First-principles data

formula  space group  system  theory  remark  result
NH* + O* → OH* + N* on an Al/Ru-terminated RuAl(110) slab  -  -  harmonic transition-state theory on optB88-vdW//rev-vdW-DF2  the same calculation in rev-vdW-DF2 missed its lab check on barriers  log10 of the forward rate constant in s⁻¹ (200 °C, per site at unit coverages) -0.9; log10 of the forward rate constant in s⁻¹ (300 °C, per site at unit coverages) 1.6; log10 of the forward rate constant in s⁻¹ (400 °C, per site at unit coverages) 3.3; log10 of the backward rate constant in s⁻¹ (300 °C, per site at unit coverages) 5.1
Mo-Al compound Mo3Al  #223  Si_Mo defect  r2SCAN  not checked against measurements  solution energy (against bulk Si and bulk Mo) 1.08 eV
(111)-oriented copper with 6.1 × 10¹⁴ iodine atoms/cm² added to its bare surface  -  recoil ejection of I from the surface, kick along the outward normal to the I atom, which has 3 I-Cu bonds to the surface and is outermost, 0.66 nm² cell at 0 K, one trajectory after a recoil of 3.1 eV  r2SCAN molecular dynamics  may be off, as the trajectory didn't conserve energy well  kinetic energy of the I along the normal (at 24.77 fs) 2.59 eV; kinetic energy of the I along the normal (at 53.92 fs) 1.84 eV; kinetic energy of the I along the normal (at 88.52 fs) 1.22 eV; kinetic energy of the I along the normal (at 124.4 fs) 0.82 eV; kinetic energy of the I along the normal (at 178.2 fs) 0.51 eV; kinetic energy of the I along the normal (at 237.99 fs) 0.35 eV
1T-TiS2 monolayer, free-standing, with one top-side S point vacancy and one Zr atom  -  where it lands from below  r2SCAN+rVV10  this method missed its lab check; the atom pulls one of the sheet's from its place  height above the sheet's mid-plane -2.48 Å
substrate-free HfO2 film 6 cation layers thick, cut parallel to the (001) plane of the monoclinic P21/c crystal  -  2×1 cell, bare, doped with 1 Al for Hf and 1 F for O per 53 Å² cell, dopants in the second cation layer  LDA on r2SCAN+rVV10 geometries  not checked against measurements  solution energy (taking up corundum and HF and giving off monoclinic HfO2 and H2O) 0.011 eV per Al; change on doping in the vacuum-level step (face near the dopants minus far face) 0.02 eV
amorphous GaZnO_x (Ga/Zn = 1/5)  -  O atom (bonded to 1 Ga and 2 Zn; 2.62 Å from the defect) at an O vacancy (charge 0; the missing O was bonded to 1 Ga and 3 Zn; nearest metals Ga at 1.5 Å, Zn at 1.6 Å, Zn at 2.7 Å, Zn at 2.8 Å and Zn at 3.1 Å)  r2SCAN  such values missed their lab check; a learned potential made the glass  quadrupole coupling C_Q of ¹⁷O 4.49 MHz; field-gradient asymmetry η 0.34
amorphous Ga2O3 (a-Ga2O3)  -  O atom (neighbours Ga at 1.87 Å (which has 5 O), Ga at 1.90 Å (4 O), Ga at 1.93 Å (5 O)), defect-free, quenched sample 8, 1 eV broadening, energy scale calibrated to ZnO's measured peak  r2SCAN with a full core hole  such values missed their lab check; a learned potential made the glass  onset of the O K-edge absorption (where the cross-section reaches 0.25 Mb) 532.74 eV; centroid of the O K-edge absorption (over 528 to 548 eV) 538.95 eV; peak energy of the O K-edge absorption (1st of 5 peaks) 534.6 eV; peak energy of the O K-edge absorption (2nd of 5 peaks) 538.7 eV; peak energy of the O K-edge absorption (3rd of 5 peaks) 540.8 eV; peak energy of the O K-edge absorption (4th of 5 peaks) 542.7 eV
Nb  #229  Sb diffusion by exchange with a vacancy, on Nb's site, paired with a vacancy of Nb  r2SCAN  -  Bader charge of Sb (in the lowest state) -1.07 e; magnetic moment of Sb (in the lowest state) 0 μB; relaxation volume (in the lowest state) -5.7 Å³; shortest Sb-Nb distance (in the lowest state) 2.92 Å
As_Ga near the Al2O3/GaAs(001) interface with As termination of the GaAs  -  8.1 Å into the GaAs from interface 2, the lower As-terminated (001) face of GaAs against Al2O3, at a site bonded to 4 As  r2SCAN  one site in one model; shallow levels aren't counted  stable charge with the Fermi level at the VBM of GaAs 2 e; stable charge with the Fermi level at the CBM of GaAs 0.00 e
V_In near the Al2O3/In-terminated InP(001) interface  -  3.5 Å into the InP from interface 1, the upper cation-terminated (001) face of InP against Al2O3, at a site bonded to 4 P, Fermi level at the VBM of InP, against tetragonal In  HISS  one site in one model; includes a wider rearrangement of the stack; a hybrid's energy for a metal is a doubtful reference; not checked against measurements  formation energy (charge -1) 4.61 eV
T-phase (P42/nmc) ZrO2 (100) film with 8 layers of metal ions and vacuum on both sides  -  indexed on a 3.6 × 3.6 × 5.2 Å cell, with 3 × (O added as a peroxide) on each face per 37 Å² cell  r2SCAN+rVV10  the same calculation in HSE06 missed its lab check; it may have no barrier to the lower form; only metastable; the k-mesh can miss a band edge  ionisation energy (from the bulk band edge, face with the higher vacuum level) 8.94 eV; ionisation energy (from the bulk band edge, face with the lower vacuum level) 8.54 eV
N2H4* decomposition to 2 NH2* on the acetylacetonate-covered Rh(211) surface (1.7 ligands/nm²)  -  1.78 nm² cell, acac: acetylacetonate  harmonic transition-state theory on optB88-vdW//rev-vdW-DF2  the same calculation in rev-vdW-DF2 missed its lab check on clean surfaces' barriers  log10 of the forward rate constant in s⁻¹ (200 °C) 10.7; log10 of the forward rate constant in s⁻¹ (300 °C) 11.4; log10 of the forward rate constant in s⁻¹ (400 °C) 11.8; log10 of the backward rate constant in s⁻¹ (300 °C, per site at unit coverages) -7.3
amorphous In-Ga-Zn oxide (In:Ga:Zn = 1:3:2)  -  O atom (bonded to 1 Ga and 3 Zn at 1.89 to 2.13 Å), defect-free, quenched sample 6  r2SCAN with semicore states  such values missed their lab check; a learned potential made the glass; the sign means little, as η is near 1  quadrupole coupling C_Q of ¹⁷O -2.71 MHz
adsorbed bismuth cluster of 5 atoms on clean InP(110)  -  unreacted with the surface  r2SCAN+rVV10  this method missed its lab check; may include a change of the surface itself  energy of the heaped or upright form less the flat-lying form 0.01 eV
HfO2  Pca21  Mg on Hf's site, net spin 1 μB at charge -1 and 0 μB at charge -2  DD-r2SCAN + one-dimensional multiphonon theory with HSE06 coupling  one charge is never the lowest (negative U); the carrier changes its orbital on the way; from an extrapolated curve; near or past the s-wave limit, so it only shows fast capture; such values missed their lab check badly, and real capture can be far faster  direct multiphonon capture cross-section at 300 K (hole capture at charge -2) 5.7e-13 cm²
one H2 molecule on defect-free suspended single-layer 1H-WS2  -  at the transition state for passing through  HSE06-D3(BJ) on r2SCAN+rVV10 geometries  the gas bonds to the opening on its way, and may stay there; the molecule splits and forms again on the way  net spin moment 2 μB; calculated gap between the filled and empty levels at Γ (in a periodic sheet of 81 atoms) 0.50 eV